AlI3 on Al3Sc(111) with mixed Al/Sc termination and a Me-amd precoverage of 2.5 per nm², 2.03 nm² cell, Me-amd: N,N'-dimethylacetamidinate
functional: optB88-vdW//rev-vdW-DF2
remark: the same calculation in rev-vdW-DF2 missed its lab check on clean surfaces; an adsorbed state may be short-lived; it may split as it lands
adsorption energy (negative if bound): -2.17 eV

gaseous Cu(hfac)2, name: bis(hexafluoroacetylacetonato)copper
functional: ωB97M-V//ωB97X-D3(BJ)
remark: not checked against measurements
vertical ionization energy: 9.99 eV
adiabatic electron affinity: 2.96 eV
anion vertical detachment energy: 4.07 eV